harmonic transition-state theory on RPBE//rev-vdW-DF2 predicts that CH₃CHCH₂(ads) → CH₃CHCH(ads) + H(ads) on the W(110) surface has a log10 of the forward rate constant in s⁻¹ at 200 °C of 11.0, a log10 of the forward rate constant in s⁻¹ at 300 °C of 11.4, a log10 of the forward rate constant in s⁻¹ at 400 °C of 11.7, a log10 of the reverse rate coefficient in s⁻¹ per surface site at 300 °C, for unit coverages of the reacting species of 4.7 and a log10 of the fraction of gas-phase collisions with the surface that lead to reaction at 300 °C of 0.0. harmonic transition-state theory on r2SCAN+rVV10//rev-vdW-DF2 predicts that the conversion of adsorbed C₂H₅ and adsorbed oxygen into adsorbed CH₃CH and adsorbed OH on Mo(321) (remark: the same calculation in rev-vdW-DF2 missed its lab check on barriers) has a log₁₀(k_1/s⁻¹), forward step, per site with θ = 1 for each adsorbed reactant, T = 200 °C of -0.9, a log₁₀(k_1/s⁻¹), forward step, per site with θ = 1 for each adsorbed reactant, T = 300 °C of 1.4, a log₁₀(k_1/s⁻¹), forward step, per site with θ = 1 for each adsorbed reactant, T = 400 °C of 3.0 and a log10 of the reverse rate coefficient in s⁻¹ per surface site at 300 °C, for unit coverages of the reacting species of 7.4. harmonic transition-state theory on optB88-vdW//rev-vdW-DF2 predicts that the reaction Ru(EtCp)(dmpd)* → Ru(cyclo[C(CHCH3)CHCHCHCH])(dmpd)* + H* on Ru(0001) precovered with 5.0 O per nm² (1.59 nm² cell, dmpd: 2,4-dimethylpentadienyl) (remark: the same calculation in rev-vdW-DF2 missed its lab check on clean surfaces' barriers; the barrier may be too high, as the path starts above the reactants' lowest state; may be too fast, as any rise to the separated fragments isn't counted) has a log10 of the forward rate constant in s⁻¹ at 200 °C of 3.4, a log10 of the forward rate constant in s⁻¹ at 300 °C of 5.0 and a log10 of the forward rate constant in s⁻¹ at 400 °C of 6.1. harmonic transition-state theory on optB88-vdW//rev-vdW-DF2 gives the reaction chd* → cyclo[CH2CHCHCHCHCH]* + H* on Si-terminated tetragonal WSi2(112) (chd: 1,3-cyclohexadiene) (remark: the same calculation in rev-vdW-DF2 missed its lab check on barriers) a log10 of the forward rate constant in s⁻¹ at 200 °C of 0.9, a log10 of the forward rate constant in s⁻¹ at 300 °C of 3.3, a log10 of the forward rate constant in s⁻¹ at 400 °C of 4.9, a log10 of the reverse rate coefficient in s⁻¹ per surface site at 300 °C, for unit coverages of the reacting species of 2.8 and a log10 of the fraction of gas-phase collisions with the surface that lead to reaction at 300 °C of 0.0.